First-principles data

Ge1 La2 Ni4 Sb3 (#115) was studied in r²SCAN, where its ΔE<sub>f</sub> equals -0.7 eV/atom.
Ir1 Na3 O8 Y3 (#166) was studied in HSE, where its calculated energy gap equals 1.7 eV.